DFT-r2SCAN gives CdSe (space group F4̄3m, no. 216) (fully relaxed (111)[112̄] shear deformation) (remark: on a k-mesh that may miss the band edges) a calculated band gap at 17.5% shear strain of 0.77 eV, a calculated band gap at 21% shear strain of 0.74 eV, a calculated band gap at 24.5% shear strain of 0.71 eV, a calculated band gap at 28% shear strain of 0.68 eV, a calculated band gap at 31.5% shear strain of 0.66 eV and a calculated band gap at 35% shear strain of 0.63 eV.
PBEsol ΔSCF on r2SCAN+rVV10 geometries gives an O atom (in a molecule with no bond to the surface; bonded to C and Si; one of 3 alike) of intact adsorbed SiPh(OMe)3 on α-cristobalite SiO₂(101) slab terminated by 2.4 Me3SiO and 2.4 OH groups per nm² of surface (coverage = 0.61/nm2) (remark: not checked against measurements; one of several forms of this termination) a core-level O 1s binding-energy shift (relative to O bonded to C and Si in gaseous SiPh(OMe)3) of -0.41 eV.
PBEsol on HSE06 geometries gives Pt on Al's site in alpha-Al2O3 (space group R-3c) (charge 0, spin 1/2, about C1 symmetry, nucleus: O with 3 Al at 1.80 to 1.92 Å and 1 Pt at 2.14 Å, 2.14 Å from the atom with the most spin) a ¹⁷O isotropic hyperfine coupling constant of -91.9 MHz, an anisotropic ¹⁷O hyperfine coupling constant b (A∥ = a + 2b) of -24.5 MHz, a nuclear quadrupole coupling constant of ¹⁷O of 2.53 MHz and a spin density integrated over the atom's Voronoi cell of 0.149 electrons.
PBE0-D3(BJ)/SMD//B3LYP-D4 predicts that the aqueous cleavage of the Sn-O bond of Sn(OH)3-OSn(OH)3 (a cluster model of SnO2) by water (3 further explicit waters, in pure water, hydrolysis) (remark: this method missed its lab check; the change with temperature is unreliable; the metal has fewer neighbors than in many solids, so may react far more easily than its film; the metal may hold too few waters; ωB97M-V's barriers on metals are below measured ones; forms with a further bridge, which can be much lower, were left out) has a decadic logarithm of the Eyring–Polanyi rate per bond in s⁻¹ at 80 °C in neat water of 6.2 and a decadic logarithm of the Eyring–Polanyi rate per bond in s⁻¹ at 160 °C in neat water of 7.3.
DFT-HSE06 predicts that the Ag_Si defect in 4H-SiC (space group P6₃mc, no. 186) (4H polytype, charge -1, spin 1, on the hexagonal site of Si, about C3v symmetry, nucleus: Si with 4 C at 1.83 to 1.89 Å, 1.83 Å from the atom with the most spin, mean of 3 alike) has a spin density integrated over the atom's Voronoi cell of 0.001 electrons, a net s-electron spin within the atom's projector augmented-wave sphere of -0.002 electrons, a p-projected spin magnetization within the atom's PAW sphere of -0.005 electrons and a N_d↑ − N_d↓ in the atom's PAW sphere of 0.006 electrons.
B2GP-PLYP-D3(BJ)//ωB97X-D3(BJ) gives gaseous Cu(dmae)2 (name: bis(2-dimethylaminoethoxo)copper) (remark: not checked against measurements) a vertical IP of 6.38 eV, an adiabatic ionisation energy of 6.09 eV and an AEA (anion rearranges) of 1.42 eV.
PBEsol on HSE06 geometries gives the P_Si–P_Si pair in zircon-type HfSiO₄ (charge -1, spin 1/2, about C1 symmetry, nucleus: Si with 4 O at 1.61 to 1.63 Å, 5.48 Å from the atom with the most spin) (remark: this charge is never the stable one) a spin density integrated over the atom's Voronoi cell of 0.001 electrons.
RPBE//rev-vdW-DF2 predicts that SiClN(CH₃)₂* dissociation into SiN(CH₃)₂* + Cl* on ScSi(010) (Sc/Si termination, c < a < b setting) (remark: the saddle is mainly another motion than the bond's breaking) has an intrinsic activation energy of the surface step, from the adsorbed reactant of 0.02 eV.
r2SCAN+rVV10 predicts that the reaction Zr(Me2amd)3* + F* → Zr vacancy + ZrF(Me2amd)3(g) (Me2amd = N,N'-dimethylacetamidinate) at a top Zr atom (originally bonded to 6 F) on β-ZrF₄ (1̄11) surface (surface area of 1.80 nm² per cell) (remark: not checked against measurements) has a ΔE_des of the etch product of 3.11 eV.
r2SCAN ΔSCF on r2SCAN+rVV10 geometries predicts that a C atom (in C4H10AlO; bonded to H, O and 2 C) of reacted AlMe2(OiPr) (split into C4H10AlO (on Cu and O) and CH3 (on O)) on bare Cu₂O(111) surface (coverage = 0.81/nm2) (remark: its lab check passed, but had no case like this; another termination may be more stable; the surface is metastable, as it has a lower form; includes a rearrangement of the slab; other products may be lower) has an E_B(C 1s) (adsorbate-free surface E_vac = 0, calibrated to one experimental line) of 291.82 eV.
HSE06 on r2SCAN geometries predicts that an O atom (bonded to 3 In; 2.55 Å from the defect) at an O vacancy holding two H (charge +2; as one H on metal and a hydroxyl; the missing O was bonded to 3 In and 1 Ga; nearest metals In at 2.1 Å, Ga at 2.2 Å, In at 2.2 Å, In at 2.5 Å and In at 3.4 Å) in amorphous In-Ga oxide (In:Ga = 3:1) (remark: such values missed their lab check; a learned potential made the glass) has a NQCC C_Q for ¹⁷O of 6.12 MHz.
DFT-r2SCAN gives interstitial Ge in wurtzite BeO (space group P63mc) (in the lowest form on its migration path) (remark: a rival form or path lies close; not checked against measurements) a relaxation volume in charge state 0 of 25.5 Å3.